Calculated properties

[HSE06+D3(BJ)] C26H12Se8 (P-1): average electron effective mass = 2.94 m0